r2SCAN, with a core hole predicts that NaLaSb2 (#129) (element: Sb) has a mean Sb 3d5/2 BE (with core hole) of 526.80 eV and a maximum Sb 3d5/2 BE difference between sites of 1.16 eV.
r2SCAN, with a core hole predicts that LaNi2Sb2 (#129) (element: Sb) has a mean Sb 3d5/2 BE (with core hole) of 527.79 eV and a maximum Sb 3d5/2 BE difference between sites of 0.30 eV.